First-principles data

Co substituting for Sc at the Σ11 (113)[1-10] symmetric tilt grain boundary in L12 Al3Sc (1.81 solute atoms per nm²) was studied in DFT-PBEsol (remark: the functionals differ on the solute's moment), where its magnetic moment of the Co solute equals 0.00 Bohr magnetons.
Al on Hf's site next to interstitial Cu in monoclinic HfO2 (space group P21/c) (charge +3, spin 1/2, about C1 symmetry, nucleus: O with 3 Hf at 2.14 to 2.20 Å, with the most spin) was studied in DFT-HSE06, where its principal component of A(¹⁷O) with the smallest absolute value equals 66.6 MHz, its intermediate-magnitude principal value of the ¹⁷O hyperfine tensor equals 67.3 MHz, its ¹⁷O principal hyperfine coupling constant (largest in magnitude) equals -284 MHz and its core correction A1c to the ¹⁷O Fermi-contact hyperfine coupling equals 100 MHz.